| Crystal | Space group | System | Functional | Remark | Result |
|---|---|---|---|---|---|
| Hg2STe | P-4m2 | biaxial ε_∥ = +1%, (001) plane | MACE-MPA-0 (machine-learned potential) | - | energy relative to the unstrained cell 0.741 meV/atom; mean in-plane stress, positive in tension 0.374 GPa |
| Ge2SSe | - | nanosheet, +0.5% in-plane biaxial strain | PET-OMat-S (machine-learned potential) | doubtful: it relaxed to a cell whose proportions differ from the given one's by over 8% | energy relative to the unstrained cell 0.299 meV/atom; mean in-plane stress, positive in tension 0.225 N/m |
| TaNb3N4 | P-6m2 | biaxial ε_∥ = +0.5%, (10-10) plane | MACE-MPA-0 (machine-learned potential) | - | energy relative to the unstrained cell 1.107 meV/atom; mean in-plane stress, positive in tension 3.241 GPa |
| YLuAl2O6 | P-3m1 | biaxial ε_∥ = +2%, (0001) plane | DFT (PBE) | - | energy relative to the unstrained cell 6.245 meV/atom; mean in-plane stress, positive in tension 4.283 GPa |